Simulation summary

According to DFT-LDA, a two-dimensional (2D) nanosheet of HfSSe (space group C2/m, #12) (2 layers thick) has an ionization energy of 5.87 eV.
At the HSE level, a two-dimensional (2D) nanosheet of BN (space group P-6m2, #187) (layer count 1) shows an ionization energy of 6.57 eV.
At the RPBE level, the (11-20) facet of Al₂PAs (space group R3m, #160) (film thickness 5.9 Å) shows an ionization energy of 5.37 eV.
At the HSE06@PBE level, the (010) facet of gallium aluminum phosphide (GaAlP₂) (space group Pmc2₁, #26) (film thickness 13.3 Å) shows an ionization energy of 5.88 eV.
According to GGA-PBEsol, the (100) facet of hafnium titanium oxide (HfTiO₄) (space group Pmn2₁, #31) (film thickness 5.8 Å) has an ionization energy of 7.64 eV.
According to PBE+D3, a two-dimensional (2D) nanosheet of Sb₄Se₃Te₃ (space group Pm, #6) (3 layers thick) (remark: doubtful) has an ionization energy of 5.17 eV.
According to GGA-PBE, the (100) facet of CsO₃Cl (space group Pmn2₁, #31) (film thickness 9.8 Å) has an ionization energy of 6.25 eV.
At the PBEsol+D3(BJ) level, a sheet of rhombohedral Bi2Te3 (space group R-3m) (1 layer) shows an ionization energy of 5.42 eV. Measurements on Bi2Te3 (R-3m) find an ionisation energy of 5.3 eV (photoemission threshold).
At the r²SCAN level, the (11-20) facet of CdPbSSe (space group P3m1, #156) (film thickness 6.1 Å) shows an ionization energy of 5.06 eV.
According to HSE06@PBE, the (11-20) facet of AlBN₂ (space group R3m, #160) (film thickness 5.7 Å) has an ionization energy of 6.22 eV.
At the vdW-DF-cx level, the (010) surface of Sc5InN6 (space group Cmmm) (20.5 Å film) shows an ionization energy of 3.82 eV.
At the vdW-DF-C09 level, a two-dimensional (2D) nanosheet of W₂S₃Se (space group Pm, #6) (2 layers thick) (remark: doubtful) shows an ionization energy of 5.05 eV.
At the GGA-PBE level, the (010) facet of H-LaBO₃ (film thickness 7.7 Å) shows an ionization energy of 6.25 eV.
At the PBE+D3 level, the (110) facet of zinc-blende CuCl (film thickness 16.8 Å) (remark: doubtful: the cells may differ in a second way, such as a distortion that only some of them made, so their differences needn't come from the stated change) shows an ionization energy of 5.37 eV.
At the HSE06@PBE level, a two-dimensional (2D) nanosheet of 2H-SnS₂ (4 layers thick) shows an ionization energy of 7.20 eV. Experimentally, SnS2 (P-3m1) has an ionisation energy of 6.44 eV (single crystal, 300 K, slight surface contamination, possible band bending, XPS).
According to GGA-PBEsol, the (11-20) facet of indium gallium phosphide (InGa₄P₅) (space group R3m, #160) (film thickness 5.9 Å) has an ionization energy of 5.36 eV.
According to revPBE+D3, the (010) facet of strontium germanide (Sr₂Ge) (space group Pnma, #62) (film thickness 5.1 Å) has an ionization energy of 0.25 eV.
According to GGA-PBE, the (11-20) facet of Cs₄PBr (space group R-3m, #166) (film thickness 15.6 Å) has an ionization energy of 1.94 eV.
At the GGA-PBE level, the (100) facet of CuLaOSe (space group P4/nmm, #129) (film thickness 8.0 Å) shows an ionization energy of 3.58 eV.
According to HSE06@PBE, the (10-10) facet of α-Li₃N (film thickness 18.8 Å) (remark: doubtful: the cell may not be fully relaxed) has an ionization energy of 3.58 eV.
According to HSE06@PBE, a two-dimensional (2D) nanosheet of Bi₄Sb₂Te₉ (space group C2/m, #12) (layer count 1) has an ionization energy of 5.34 eV.
At the PBE+D3 level, a two-dimensional (2D) nanosheet of SnSSe (space group P2₁/m, #11) (2 layers thick) shows an ionization energy of 6.35 eV.
At the DFT-LDA level, the (001) facet of scheelite WSrO₄ (film thickness 8.9 Å) shows an ionization energy of 7.26 eV.
According to GGA-PBE, the (11-20) facet of LaLi₃CSe (space group P3m1, #156) (film thickness 10.1 Å) has an ionization energy of 2.91 eV.